| crystal | case | theory | remark | internuclear distance of the tantalum-nitrogen bond [angstrom] | min. Ta-Cl bond distance [angstrom] | longest Ta-Cl bond distance [angstrom] | Ta–N(surf) bond length [angstrom] | Δz above the uppermost heavy atom of the adsorbate-free surface [angstrom] |
|---|---|---|---|---|---|---|---|---|
| θ-TaN(0001), with a full layer of NH in the places of the next N | Ta atom (in Cl3H2NTa; bonded to N and 3 Cl, and to N of the surface) of the adsorbed product of the step N-TaCl4* + NH2 → N-TaCl3(NH2)* + Cl (earlier: TaCl5 binds at N-H and loses Cl as HCl), at a coverage of 1.12/nm² | r2SCAN+rVV10 | an idealized termination; the product may have lower forms | 2.01 | 2.38 | 2.40 | 1.89 | 2.1 |